{"formula": "(S8)3(PBr3)", "sg": "R3m", "xc": "r2SCAN+rVV10", "energy above hull [meV/atom]": 8, "cohesive energy [eV/atom]": 2.98, "density [g/cm³]": 2.34}
{"formula": "CaAu₂Zn₃", "sg": "C2/m", "xc": "r2SCAN", "formation energy [eV/atom]": -0.4}
{"formula": "BaCaAuBi", "sg": "F4̄3m", "xc": "r2SCAN+rVV10 shifted to the HSE06 gap", "direct absorption at 589 nm [per μm]": 46, "efficiency of an ideal solar cell 0.5 μm thick by direct absorption [%]": 15.1}
{"formula": "Rb₃PaU₂As₆", "sg": "C2/m", "xc": "r2SCAN+rVV10 shifted to the HSE06 gap", "refractive index at 589 nm (at 29° from c)": 2.96, "refractive index at 589 nm (at 12° from a)": 3.76, "refractive index at 589 nm (along b)": 3.80}
{"formula": "MnC₄H₄O₄·4H₂O", "sg": "P1̄", "xc": "r2SCAN+U+rVV10", "formation energy [eV/atom]": -1.0}
{"formula": "K₃Y₃SnS₈", "sg": "R3̄m", "xc": "r2SCAN+rVV10", "formation energy [eV/atom]": -1.8}
{"formula": "Sc₆AgAl₃", "sg": "P2₁/m", "xc": "r2SCAN", "volume [Å³/atom]": 21}
{"formula": "Y₃InSe₆", "sg": "Cmc2₁", "xc": "r2SCAN+rVV10", "electron mass (along c) [m_e]": 0.48, "electron mass (along b) [m_e]": 0.84, "electron mass (along a) [m_e]": 2.2}